Computed values

strontium lanthanum iron oxide (SrLaFe2O6) (Fm-3m) / SevenNet-l3i5 (machine-learned potential) (remark: doubtful: the cell and its end members may not have kept one structure) / energy relative to the composition-weighted average of SrFeO3 and LaFeO3 in their Pm-3m forms: -39.56 meV atom⁻¹